nickel monoaluminide (space group #221), lithium diffusion via vacancies, occupying the Ni lattice site, associated with a missing Ni atom; PBEsol on r²SCAN geometries (remark: the same calculation in r2SCAN missed its lab check; an upper bound); activation energy of diffusion at a fixed vacancy concentration 2.65 eV